[r²SCAN-D4//ωB97X-D3(BJ)] dissociative electron attachment to gas-phase SiH₂ClBr yielding Br⁻ and SiH₂Cl (remark: not checked against measurements): 0 K thermochemical threshold energy = 0.58 eV
[HSE06 on r²SCAN geometries] amorphous In-Ga-Zn-O (In:Ga:Zn = 1:4:1), O atom (bonded to 2 In and 1 Ga; 2.77 Å from the defect) at interstitial H (charge -1; as H on metal; nearest metals In at 1.9 Å, In at 2.0 Å, Zn at 2.8 Å, In at 2.9 Å and Ga at 3.2 Å) (remark: such values missed their lab check; a learned potential made the glass; usually not the lowest form at this charge): ¹⁷O quadrupole coupling C_Q (eQV_zz/h) = 4.53 MHz
[transition-state theory on optB88-vdW//r²SCAN+rVV10] bare ruthenium(0001), reaction Ru(dmbd)(CO)3 → Ru(dmbd)(CO)2* + CO* (Ru(dmbd)(CO)3 = tricarbonyl(2,3-dimethylbutadiene)ruthenium) at a full inhibitor layer of 3-hexyne (bound by hexyne → C6H9* + ½ H2; 3.2 per nm²), in-plane cell area 1.57 nm², pressure of the gas 10 Pa (remark: not checked against measurements; with estimated vibrations): log10(net TOF / s⁻¹) at 150 °C, without competing reactions = -18.4, log10(net TOF / s⁻¹) at 250 °C, without competing reactions = -15.4, log10(net TOF / s⁻¹) at 350 °C, without competing reactions = -13.4
[HSE06 on r²SCAN+rVV10 geometries] antipolar orthorhombic (Pbca) ZrO2 with Pb on 3.12% of the cation sites and compensating vacancies on 1.56% of the O sites, stress-free, one quasi-random Zr31PbO63 cell (remark: not checked against measurements): relative energy (polar Pca2_1 phase = 0) = -4.3 meV per formula unit
[r²SCAN ΔSCF] amorphous In-Ga-Zn oxide (In:Ga:Zn = 4:2:3), Zn atom (with a share of the trapped electrons; neighbours O at 1.91, 1.91 and 2.11 Å; nearest metal In at 2.70 Å; 3.77 Å from the defect) at interstitial H (charge -1; as a hydroxyl; nearest metals In at 2.4 Å, In at 2.5 Å, Ga at 2.9 Å, Ga at 2.9 Å and In at 3.1 Å) (remark: not checked against measurements; a learned potential made the glass; it may ionize in a larger cell; metals trap two of the electrons, and in HSE06 such forms are almost never as stable as charge +1; includes a lasting rearrangement of the glass; without the cell's charged background, about 0.2 eV higher per unit of positive charge): Zn 2p core-level binding energy shift relative to the Zn average in the defect-free film = -0.30 eV
[r²SCAN+rVV10 on r²SCAN geometries] interstitial Cu in amorphous Hf₂Si₂O₅N₂, q = -1 e, Fermi level in mid-gap, arithmetic mean over the global-minimum sites of the cells (remark: not checked against measurements; a learned potential made the glass): solution energy with bulk copper as the reference state = 2.22 eV, incorporation energy relative to an isolated Cu atom = -1.91 eV
[transition-state theory on r²SCAN+rVV10 (no better than guessing on published processes)] bare Co(0001) versus methylated amorphous SiO2 (a model of SiOCH), with 2.8 Si-CH3 and 1.4 OH per nm², initial uptake of bis(ethylcyclopentadienyl)ruthenium after the inhibitor (dimethylamino)trimethylsilane (100 Pa; a layer with a one-molecule gap in each cell wherever it stays, which leaves SiOCH with none), precursor at 10 Pa (remark: this method missed its lab check on sticking probabilities; first steps on ideal surfaces, not a film's selectivity; one patch of a glass that a learned potential made; the limits are for a further step that takes 1 s or no time; the slab may have a lower form; this approach missed its lab check on selectivity; uptake on Co(0001) is rough; uptake on SiOCH may be too high): log10 uptake-rate ratio, Co(0001) over SiOCH, at 150 °C (lower bound) = 17.0, orders of magnitude by which uptake on Co(0001) is faster than on SiOCH at 150 °C, upper limit = 21.0
[r2SCAN] a-InGaZnO₄ model prepared by cooling at 3 K/ps, Ga atom (neighbours O at 1.81, 1.88, 1.90 and 1.90 Å; nearest metal Ga at 3.08 Å; 2.2 Å from the defect) at interstitial H (charge 0; as H on metal; nearest metals Zn at 1.7 Å, Ga at 2.2 Å, Ga at 2.7 Å, In at 2.9 Å and Zn at 3.2 Å) (remark: a learned potential made the glass; this method's Ga and In couplings were 30 to 70% too small in two measured radicals; the isotropic part lacks core polarization; this form is never the stable one in HSE06): isotropic hyperfine coupling a_iso of gallium-69 = -66.1 MHz, principal ⁶⁹Ga hyperfine coupling constant of smallest magnitude = -63.4 MHz, intermediate-magnitude principal value of the ⁶⁹Ga hyperfine tensor = -67.2 MHz, largest-magnitude ⁶⁹Ga A-tensor principal component = -67.9 MHz
[RPBE//rev-vdW-DF2] CH₃CCH(a) → CH₃CC(a) + H(a) on the Si-terminated (110) face of Mo₃Si: intrinsic activation energy of the surface step, from the adsorbed reactant = 1.10 eV, energy of the activated complex relative to the reactant in the gas phase = -0.28 eV
[HSE06] interstitial H near Si₃N₄-covered polar faces of Al₀.₂₅Ga₀.₇₅N, 1.2 Å into the Al0.25Ga0.75N from interface 1, the metal face, (0001), of Al0.25Ga0.75N against Si3N4, bonded to 1 N at charge +1, bonded to 2 Al + 1 Ga at charge -1 (remark: one site in one model; a metastable level; the H stays a proton, with its electrons on the stack's own atoms; its depth differs with its charge; this method missed its lab check): defect transition level (0/-1) above E_V of Al₀.₂₅Ga₀.₇₅N = 2.36 eV, E_c − E(0/-1), Al₀.₂₅Ga₀.₇₅N = 1.36 eV, ε(0/-1) − E_VBM, a-Si₃N₄ = 1.61 eV, E_CBM(a-Si₃N₄) − ε(0/-1) = 2.83 eV
[transition-state theory on HSE06-D3(BJ)//r²SCAN+rVV10] amorphous Al₂O₃ surface bearing 7.2 OH groups per nm², reaction C4H7O2* + H* → nPrCOOH at a full inhibitor layer of butanoic acid (bound by nPrCOOH + OH* → C4H7O2* + H2O; 4.5 per nm²), 1.11 nm² surface unit cell (remark: r2SCAN+rVV10 missed its lab check on layers' densities and losses; one patch of a glass that a learned potential made; other bonds change too; the loss may only thin the layer; the slab has a lower form): log10(net TOF / s⁻¹) at 150 °C, without competing reactions = -6.0, log10(net TOF / s⁻¹) at 250 °C, without competing reactions = -1.1, log10(net TOF / s⁻¹) at 350 °C, without competing reactions = 2.1, log10(net TOF / s⁻¹) at 450 °C, without competing reactions = 4.3
[harmonic transition-state theory on r²SCAN+rVV10//rev-vdW-DF2] N–Si bond cleavage in adsorbed SiN, leaving N* and Si*, on CoAl(110) with mixed Al/Co termination (remark: the same calculation in rev-vdW-DF2 missed its lab check on barriers; the slab's lower magnetic state isn't used): log10 k_f(200 °C) in s⁻¹ = 5.4, log10 k_f(300 °C) in s⁻¹ = 6.7, log10 k_f(400 °C) in s⁻¹ = 7.6, base-10 logarithm of the per-site reverse rate constant in s⁻¹ at 300 °C and unit coverages = 4.3